Simulation summary

amorphous InGaZnO4 of low density (5.53 g/cm³), O atom (of a hydroxyl; neighbours Zn at 2.03 Å (which has 4 O), Zn at 2.05 Å (4 O), In at 2.47 Å (6 O); H at 0.968 Å; 0.97 Å from the defect) at interstitial H (charge +1; as a hydroxyl; nearest metals Zn at 2.5 Å, Zn at 2.5 Å, In at 2.8 Å, Zn at 3.4 Å and In at 3.5 Å) by r²SCAN with a full core hole (remark: such values missed their lab check; a learned potential made the glass) => ΔE_onset (O K-edge XAS, relative to the same atom without the defect) 1.59 eV, O K-edge absorption centroid shift relative to the same atom without the defect 0.75 eV
a-InGaZnO (In:Ga:Zn = 2:3:1), O atom (of those within 4 Å) whose 1s level changes most at an O vacancy (charge 0) by r²SCAN with a full core hole (remark: such values missed their lab check; a learned potential made the glass; some sites may ionize in a larger cell; some sites include a lasting rearrangement of the glass) => site-averaged O K-edge onset shift ΔE_onset (32 sites, relative to the same atom in the defect-free cell) -0.24 eV, defect-induced shift of the O K-edge XAS onset for the same atom (lowest of 32 sites) -1.16 eV, displacement of the oxygen K-edge absorption threshold energy from the same atom's defect-free value, maximum over 32 sites 0.52 eV, variability (1 SD) of the O K-edge absorption threshold shift across 32 sites 0.41 eV, chemical shift of the O K-edge NEXAFS onset from the same atom's defect-free value, mean across the 6 sites with 2 In and 1 Ga in the first coordination shell -0.39 eV, site-matched ΔE0 of the O K edge onset relative to the pristine host, averaged over 3 sites bonded to 2 In, 1 Ga and 1 Zn 0.21 eV
amorphous gallium zinc oxide with an atomic Ga:Zn ratio of 1:1, O atom (neighbours Ga at 1.89 Å (which has 4 O), Ga at 1.90 Å (4 O), Ga at 1.99 Å (4 O), Zn at 2.48 Å (4 O); 2.62 Å from the defect) at an O vacancy (charge +2; the missing O was bonded to 1 Ga and 3 Zn; nearest metals Ga at 2.2 Å, Zn at 2.7 Å, Zn at 2.8 Å, Zn at 2.8 Å and Zn at 3.1 Å) by LAK with a full core hole on r²SCAN geometries (remark: such values missed their lab check; a learned potential made the glass; includes a lasting rearrangement of the glass) => ΔE_onset (O K-edge XAS, relative to the same atom without the defect) 0.32 eV, O K-edge absorption centroid shift relative to the same atom without the defect -0.20 eV
amorphous In-Ga oxide (In:Ga = 1:2), O atom (of a hydroxyl; neighbours Ga at 1.86 Å (which has 4 O), Ga at 1.88 Å (5 O); H at 0.994 Å; 0.99 Å from the defect) at interstitial H (charge +1; as a hydroxyl; nearest metals Ga at 2.5 Å, Ga at 2.6 Å, Ga at 2.8 Å, Ga at 2.9 Å and In at 3.1 Å) by r²SCAN with a full core hole (remark: such values missed their lab check; a learned potential made the glass; includes a lasting rearrangement of the glass) => ΔE_onset (O K-edge XAS, relative to the same atom without the defect) 1.70 eV, O K-edge absorption centroid shift relative to the same atom without the defect 1.43 eV
amorphous indium zinc oxide with an atomic In:Zn ratio of 1:5, O atom (neighbours Zn at 1.94 Å (which has 3 O), Zn at 1.98 Å (4 O), Zn at 2.05 Å (4 O), Zn at 2.25 Å (3 O); 2.91 Å from the defect) at an O vacancy (charge 0; the missing O was bonded to 1 In and 3 Zn; nearest metals Zn at 1.5 Å, Zn at 2.0 Å, Zn at 2.4 Å, In at 2.5 Å and Zn at 3.1 Å) by r²SCAN with a full core hole (remark: such values missed their lab check; a learned potential made the glass) => ΔE_onset (O K-edge XAS, relative to the same atom without the defect) -0.70 eV, O K-edge absorption centroid shift relative to the same atom without the defect -0.29 eV
amorphous gallium zinc oxide with an atomic Ga:Zn ratio of 2:1, O atom (neighbours Ga at 1.86 Å (which has 4 O), Ga at 1.87 Å (4 O), Zn at 1.98 Å (4 O); 2.4 Å from the defect) at an O vacancy (charge +2; the missing O was bonded to 2 Ga and 1 Zn; nearest metals Zn at 1.7 Å, Ga at 2.2 Å, Ga at 2.6 Å, Ga at 3.1 Å and Zn at 3.1 Å) by r²SCAN with a full core hole (remark: such values missed their lab check; a learned potential made the glass; includes a lasting rearrangement of the glass) => ΔE_onset (O K-edge XAS, relative to the same atom without the defect) 0.33 eV, O K-edge absorption centroid shift relative to the same atom without the defect -0.43 eV
a-InGaZnO (In:Ga:Zn = 1:3:2), O atom (neighbours Ga at 1.85 Å (which has 4 O), Zn at 1.99 Å (4 O), In at 2.10 Å (5 O); 2.66 Å from the defect) at an O vacancy (charge 0; the missing O was bonded to 1 In, 1 Ga and 2 Zn; nearest metals Ga at 1.5 Å, Zn at 1.5 Å, Zn at 2.3 Å, In at 2.7 Å and Ga at 3.4 Å) by r²SCAN with a full core hole (remark: such values missed their lab check; a learned potential made the glass) => ΔE_onset (O K-edge XAS, relative to the same atom without the defect) 0.16 eV, O K-edge absorption centroid shift relative to the same atom without the defect -0.09 eV
amorphous indium gallium oxide with an atomic In:Ga ratio of 1:5, O atom (of a hydroxyl; neighbours Ga at 1.89 Å (which has 4 O), Ga at 2.03 Å (6 O); H at 0.974 Å; 0.97 Å from the defect) at interstitial H (charge +1; as a hydroxyl; nearest metals Ga at 2.3 Å, Ga at 2.5 Å, Ga at 2.5 Å, Ga at 2.7 Å and Ga at 3.2 Å) by r²SCAN with a full core hole (remark: such values missed their lab check; a learned potential made the glass) => ΔE_onset (O K-edge XAS, relative to the same atom without the defect) 1.89 eV, O K-edge absorption centroid shift relative to the same atom without the defect 0.78 eV
amorphous In-Ga-Zn oxide (In:Ga:Zn = 1:2:1), O atom (neighbours Ga at 1.83 Å (which has 4 O), Zn at 1.97 Å (5 O), In at 2.05 Å (5 O); 3.6 Å from the defect) at an O vacancy (charge 0; the missing O was bonded to 2 Ga and 2 Zn; nearest metals Ga at 1.3 Å, Zn at 1.8 Å, Zn at 2.0 Å, Ga at 2.4 Å and Ga at 3.2 Å) by r²SCAN with half a core hole (remark: such values missed their lab check; a learned potential made the glass; includes a lasting rearrangement of the glass) => ΔE_onset (O K-edge XAS, relative to the same atom without the defect) -0.07 eV, O K-edge absorption centroid shift relative to the same atom without the defect -0.06 eV
amorphous In-Ga-Zn oxide (In:Ga:Zn = 2:1:3), O atom (neighbours Zn at 1.93 Å (which has 4 O), Zn at 1.96 Å (4 O), Zn at 2.00 Å (4 O), In at 2.29 Å (5 O); 2.48 Å from the defect) at an O vacancy (charge +2; the missing O was bonded to 1 In, 1 Ga and 2 Zn; nearest metals Zn at 2.1 Å, Zn at 2.1 Å, In at 2.4 Å, Ga at 2.6 Å and In at 3.0 Å) by LAK with a full core hole on r²SCAN geometries (remark: such values missed their lab check; a learned potential made the glass) => ΔE_onset (O K-edge XAS, relative to the same atom without the defect) -0.10 eV, O K-edge absorption centroid shift relative to the same atom without the defect 0.05 eV
amorphous In-Ga-Zn oxide (In:Ga:Zn = 3:2:1), O atom (neighbours Ga at 1.82 Å (which has 4 O), In at 2.11 Å (5 O), In at 2.12 Å (6 O); 2.75 Å from the defect) at an O vacancy (charge +2; the missing O was bonded to 1 In and 2 Ga; nearest metals In at 2.2 Å, Ga at 2.4 Å, Ga at 3.2 Å, In at 3.7 Å and Ga at 3.8 Å) by r²SCAN with half a core hole (remark: such values missed their lab check; a learned potential made the glass) => ΔE_onset (O K-edge XAS, relative to the same atom without the defect) 0.28 eV, O K-edge absorption centroid shift relative to the same atom without the defect -0.16 eV
amorphous indium zinc oxide with an atomic In:Zn ratio of 1:2, O atom (of a hydroxyl; neighbours Zn at 2.11 Å (which has 5 O), Zn at 2.13 Å (4 O), In at 2.32 Å (5 O); H at 0.989 Å; 0.99 Å from the defect) at interstitial H (charge +1; as a hydroxyl; nearest metals Zn at 2.4 Å, Zn at 2.5 Å, Zn at 2.6 Å, In at 2.7 Å and Zn at 3.0 Å) by r²SCAN with a full core hole (remark: such values missed their lab check; a learned potential made the glass) => ΔE_onset (O K-edge XAS, relative to the same atom without the defect) 1.72 eV, O K-edge absorption centroid shift relative to the same atom without the defect 1.00 eV